{"compound": "Mn3Al3Si2Ge", "space_group": "Fmm2", "method": "r2SCAN", "remark": "doubtful", "hole mass (harmonic mean over directions) [m_e]": 1.066}
{"compound": "Ba2F6Pb", "space_group": "Immm", "system": "(001) face, 19.2 Å film", "method": "r²SCAN+rVV10", "ionization potential [eV]": 5.3}